4H-CSi, F–N defect pair (F_C–Nᵢ)
functional: HSE
remark: F_C–N_i can rearrange into a lower defect; N_i can rearrange into a lower defect
complex binding energy ((F_C–Nᵢ)⁺ from F_C⁺ + Nᵢ⁰, isolated defects minus complex): 4.04 eV